First-principles data

Calculations on the (0 0 1) face of YFeCoB$_{2}$ (I-4m2) (terminated by a half layer of Y, with B beneath) with r2SCAN yield a tensile surface stress averaged over directions of 0.1 N/m.
Calculations on the Ge$_{\mathrm{Si}}$-S$_{\mathrm{C}}$ complex in 4H-SiC (P6$_{3}$mc) with r2SCAN yield a binding energy (positive if they attract) (Ge_Si(0) + S_C(+2) → Ge_Si–S_C(+2)) of -0.06 eV, a binding energy (positive if they attract) (Ge_Si(0) + S_C(+1) → Ge_Si–S_C(+1)) of -0.07 eV and a binding energy (positive if they attract) (Ge_Si(0) + S_C(0) → Ge_Si–S_C(0)) of -0.07 eV.
Calculations on the (0 1 1) face of C$_{8}$H$_{8}$Cu$_{2}$N$_{8}$ (P2$_{1}$/c) (terminated by Cu (out of Cu$_{2}$C$_{2}$N), with C, N, N$_{2}$H, H, CuC$_{2}$N (out of Cu$_{2}$C$_{2}$N) and N beneath) with r2SCAN+rVV10 yield a surface energy of 0.48 J/m².
Calculations on In$_{\mathrm{Sn}}$ in rutile SnO$_{2}$ (P4$_{2}$/mnm) with r2SCAN with HSE06 band edges (remark: further charges may be stable) yield a transition level above valence band (0/-1) of 0.85 eV and a transition level below conduction band (0/-1) of 1.99 eV.
With r2SCAN, we obtain for the (1 0 1) face of α-BiTaO$_{4}$ (Bi-terminated, with O beneath, from the bulk band edges) an ionization potential of 5.82 eV.
With r2SCAN, we obtain for the (20-1) surface of NaTi5Se8 (C2/m) (ending in half a plane of Na over Se) a surface energy of 0.21 J/m².
Calculations on Va$_{\mathrm{Cd}}$ in stannite Cu$_{2}$CdGeSe$_{4}$ (I-42m) (in the growth limit that most favours this defect) with r2SCAN with HSE06 band edges (remark: further charges may be stable) yield a formation energy with Fermi level at valence band top (charge 0) of 1.72 eV, a formation energy with Fermi level at valence band top (charge -1) of 1.77 eV and a formation energy with Fermi level at valence band top (charge -2) of 1.97 eV.
With r2SCAN+rVV10, we obtain for the (100) surface of Ca2ScHfBi4 (P2/m) (ending in half a plane of Bi over Bi and CaHf and, on the other side, ending in half a plane of Bi over CaSc) a mean surface energy of 1.03 J/m² and a mean tensile surface stress averaged over directions of 0.4 N/m.
Calculations on Fe$_{\mathrm{Na}}$ in NaPbB$_{5}$O$_{9}$ (P2$_{1}$/c) with r2SCAN with HSE06 band edges (remark: further charges may be stable) yield a transition level above valence band (-2/-3) of 5.58 eV and a transition level below conduction band (-2/-3) of 0.37 eV.
With r2SCAN, we obtain for the (010) surface of Pb5Zr2Ti3O15 (Pmm2) (ending in half a plane of PbO over ZrO2, PbO and TiO2, from the bulk band edges) an electron affinity of 3.28 eV.
With r2SCAN, we obtain for Be on Al's site next to Ge on Al's site in wurtzite AlN (P63mc) a metastable transition level above valence band (-1/-2) of 4.13 eV.
With r2SCAN with HSE06 band edges, we obtain for C$_{\mathrm{N}}$ in SrSiN$_{2}$ (P2$_{1}$/c) (at (0.28, 0.73, 0.12) on a 4e lattice site) a transition level above valence band (+1/0) of 0.54 eV, a transition level below conduction band (+1/0) of 3.53 eV, a transition level above valence band (0/-1) of 1.54 eV and a transition level below conduction band (0/-1) of 2.53 eV.
Calculations on the (10-10) surface of trigonal Te (P3121) (ending in Te over Te and Te) with r2SCAN+rVV10 yield a tensile surface stress averaged over directions of 0.4 N/m.
Calculations on the (1 1 0) face of Zr$_{3}$Sb (I-4) (Zr-terminated, with Zr and ZrSb beneath) with r2SCAN yield a work function of 3.40 eV.
With r2SCAN with HSE06 band edges, we obtain for Va$_{\mathrm{Zn}}$ in BaLa$_{2}$ZnO$_{5}$ (I4/mcm) (in the growth limit that most favours this defect) (remark: further charges may be stable) a formation energy with Fermi level at valence band top (charge +2) of 1.22 eV, a formation energy with Fermi level at valence band top (charge 0) of 2.84 eV and a formation energy with Fermi level at valence band top (charge -2) of 4.81 eV.
With r2SCAN+rVV10, we obtain for NaTcCl$_{4}$ (P-1) a volume of 23.4 Å³ per atom.